Within hybrid DFT (HSE06), Br4Cl2Cs2Po (101) [I4/mmm] (slab thickness = 12.5 Å) is found to have an E_surf of 0.04 J/m^2.
ordered Ta1.5Nb0.5Mo (110) [P4/mmm] (slab thickness = 6.8 Å) was studied in vdW-DF-cx (remark: doubtful: it includes the strain energy of another functional's geometry), where its E_surf equals 3.13 J/m^2.
Within DFT-PBEsol, the (10-11) surface of Ti3Al [P63/mmc] (6.7 Å film) is found to have an E_surf of 2.27 J/m^2.
Within HSEsol, Al6NbTi5 (001) [Immm] (slab thickness = 11.9 Å) (remark: doubtful: it includes the strain energy of another functional's geometry) is found to have an E_surf of 1.94 J/m^2.